Simulation summary

formula & space group & method & result \\
\hline
Sr₂BiSbO₆ & C2/m, monoclinic & DFT-r2SCAN & C46 -16.6 GPa \\
CuNbS3 & Pnma & DFT-r2SCAN & C11 66.0 GPa; C12 31.7 GPa; C13 30.5 GPa; C22 146 GPa; C23 21.3 GPa; C33 62.0 GPa \\
CsDyZnSe₃ & Cmcm, orthorhombic & r2SCAN+rVV10 & C44 10.4 GPa; C55 25.2 GPa; C66 17.9 GPa \\
SrTiPt2Al & I-4m2 & DFT-r2SCAN & C11 128 GPa; C12 91.0 GPa; C13 90.4 GPa; C33 150 GPa; C44 37.3 GPa; C66 41.1 GPa \\
trifluorophenylboronic acid & P1̄, triclinic & r2SCAN+rVV10 & C45 -3.2 GPa; C46 -0.5 GPa; C56 -2.2 GPa \\
C₁₁H₉CeN₂O₇ & P1̄, triclinic & r2SCAN+rVV10 & C11 44.7 GPa; C12 15.0 GPa; C13 26.2 GPa; C22 35.6 GPa; C23 10.6 GPa; C33 77.2 GPa \\
PdPt3B2 & Pm & DFT-r2SCAN & C44 46.7 GPa; C55 118 GPa; C66 60.9 GPa; C15 15.4 GPa; C25 9.2 GPa; C35 15.1 GPa \\
Cr₈P₅ & Amm2, orthorhombic & DFT-r2SCAN & C11 168 GPa; C12 51.5 GPa; C13 51.4 GPa; C22 162 GPa; C23 35.8 GPa; C33 172 GPa \\
Cu₂CoF₆ & C2/m, monoclinic & r2SCAN+U & C44 27.0 GPa; C55 25.5 GPa; C66 7.5 GPa; C15 2.4 GPa; C25 14.0 GPa; C35 0.7 GPa \\
Pb₉As₄S₁₅ & R3m, rhombohedral & r2SCAN+rVV10 & C11 63.7 GPa; C12 23.8 GPa; C13 25.2 GPa; C33 45.5 GPa; C44 18.1 GPa; C14 -6.4 GPa \\
KSb₂F₇ & P2₁/c, monoclinic & r2SCAN+rVV10 & C46 1.6 GPa \\
C₁₁H₈Cl₂N₂OS & P1̄, triclinic & r2SCAN+rVV10 & C11 18.7 GPa; C12 6.2 GPa; C13 10.3 GPa; C22 26.8 GPa; C23 12.4 GPa; C33 16.6 GPa \\
Ag2AuTe5 & C2/m & r2SCAN+rVV10 & C46 0.2 GPa \\
Y₈GaSb₃Te₄ & R3̄m, rhombohedral & r2SCAN+rVV10 & C11 114 GPa; C12 33.1 GPa; C13 44.8 GPa; C33 98.1 GPa; C44 53.1 GPa; C14 -18.4 GPa \\
copper aluminum diselenide & R3m, rhombohedral & DFT-r2SCAN & C11 115 GPa; C12 55.9 GPa; C13 31.3 GPa; C33 103 GPa; C44 21.3 GPa; C14 -8.0 GPa \\
TiW₃P₄ & Pm, monoclinic & DFT-r2SCAN & C11 287 GPa; C12 91.2 GPa; C13 180 GPa; C22 262 GPa; C23 143 GPa; C33 394 GPa \\
Ba3Ga2N4 & C2/c & DFT-r2SCAN & C11 110 GPa; C12 50.1 GPa; C13 53.8 GPa; C22 146 GPa; C23 55.1 GPa; C33 122 GPa \\
BaCa₃Ni & Pm3̄m, cubic & DFT-r2SCAN & C11 36.5 GPa; C12 15.4 GPa; C44 13.7 GPa \\
KZr2F8 & C2/m & DFT-r2SCAN & C11 218 GPa; C12 48.2 GPa; C13 38.5 GPa; C22 170 GPa; C23 42.4 GPa; C33 184 GPa \\
Mn₃Pt₇ & C2/m, monoclinic & DFT-r2SCAN & C11 316 GPa; C12 181 GPa; C13 134 GPa; C22 287 GPa; C23 166 GPa; C33 336 GPa \\
Au₄Sn₃Sb & I4/mmm, tetragonal & DFT-r2SCAN & C11 164 GPa; C12 48.4 GPa; C13 45.6 GPa; C33 156 GPa; C44 4.3 GPa; C66 4.1 GPa \\
Zr₂RhIr & Cmcm, orthorhombic & DFT-r2SCAN & C11 250 GPa; C12 132 GPa; C13 169 GPa; C22 257 GPa; C23 153 GPa; C33 254 GPa \\
TiVO₄ & C2/m, monoclinic & r2SCAN+U & C44 54.1 GPa; C55 47.8 GPa; C66 49.3 GPa; C15 -3.0 GPa; C25 -13.2 GPa; C35 0.1 GPa \\
In₃Ga₇ & C2/m, monoclinic & DFT-r2SCAN & C46 -6.5 GPa \\